Computed values

| formula | system | functional | ¹³C hyperfine A-tensor eigenvalue closest to zero [MHz] | ¹³C hyperfine tensor eigenvalue with the second-largest absolute value [MHz] | largest-magnitude principal value of the ¹³C hyperfine tensor [MHz] | core polarisation term of the ¹³C isotropic HFCC [MHz] |
|---|---|---|---|---|---|---|
| 4H-SiC | W incorporated on the Si sublattice, 4H polytype, charge -1, spin 3/2, on the hexagonal site of Si, about C3v symmetry, nucleus: C with 3 Si at 1.85 to 1.86 Å and 1 W at 2.03 Å, 2.03 Å from the atom with the most spin, mean of 3 alike | hybrid DFT (HSE06) | -9.39 | -11.4 | -11.5 | 0.88 |